Calculated properties

Crystal  Symmetry  Case  Functional  Remark  Result
ZB GaAs  -  Be dopant on a Ga site adjacent to an As vacancy (BeGa–VAs), total magnetic moment 0 μB for q = +2 and 1 μB for q = +1  HSE06  one charge is never the lowest (negative U); such barriers missed their lab check, and real ones can be far lower  Marcus-theory energy barrier to electron capture, initial charge +2 0.09 eV; Eb (Marcus), hole capture, q = +1 0.01 eV
hydroxylated monoclinic HfO₂(-111) with terminal and bridging OH densities of 2.3 and 2.3 nm⁻² respectively  -  band of the Si-H stretch of SiH bonded to Hf and two O (one mode per cell) at the reacting site after the step O-H* + SiH3(NSi2H6) → O-SiH3* + disilazane, simulation cell of 1.3 nm²  PBEsol  such values missed their lab check in r2SCAN+rVV10; the product may have lower forms  vibrational frequency in the harmonic approximation 2124 cm-1
reactant complex of the gas-phase protolysis Pt(CH3)2CpCl + HCl → Pt(CH3)CpCl2 + CH4  -  total electron spin 0  ωB97X-D3(BJ)  -  ΔS with respect to the free reactants at 298 K and 1 bar -127.1 J/(mol K); Hirshfeld charge of the first reactant fragment 0.08 e
gaseous InMe3(NCMe)  -  name: (acetonitrile)trimethylindium  binary-encounter-Bethe (BEB) theory on G0W0 levels//ωB97X-D3(BJ)  not checked against measurements  peak position of the electron-impact ionization cross section 72 eV
amorphous In-Ga-O with In:Ga = 1:5  -  O atom (bonded to 3 Ga; 3.26 Å from the defect) at an O vacancy (charge 0; the missing O was bonded to 3 Ga; nearest metals Ga at 1.5 Å, Ga at 1.6 Å, Ga at 2.1 Å, Ga at 3.3 Å and Ga at 3.4 Å)  r2SCAN  such values missed their lab check; a learned potential made the glass  ¹⁷O QCC (C_Q) 5.05 MHz; asymmetry parameter η of the electric field gradient tensor 0.30
galena (PbS)  Fm-3m  F interstitial defect (Fᵢ)  r2SCAN+rVV10 with HSE06 band edges  a lower state may be missing; this method missed its lab check  highest thermodynamically stable charge state 0.00 e; lowest stable charge state q -1 e
CuAl2  I4/mcm  free-standing 0.99 nm thick (110) film, 9 atomic layers, both faces Al-terminated and cut 1.35 Å above the next Al layer, with 4.9 Cl atoms/nm² adsorbed in an ordered layer on the top face  r2SCAN  -  density of states at the Fermi energy per conductor atom 0.318 states/(eV atom)
amorphous GeS2  -  one HF molecule, at one cell's lowest site, centred 2.86 Å from the nearest atom of the undisturbed glass, closest contact H to S 2.09 Å  r2SCAN+rVV10  not checked against measurements; a learned potential made the glass  dissolution energy (referenced to the free gas, negative if favorable) -0.49 eV; ZPE correction to the solution energy 0.05 eV